{"formula": "YSb3O9", "sg": "P21/m", "xc": "r²SCAN", "energy above the convex hull [meV atom⁻¹]": 0.0, "cohesive energy [eV atom⁻¹]": 4.86, "calculated density [g/cm3]": 6.25, "ΔH_f (incl. SOC) [eV atom⁻¹]": -1.983}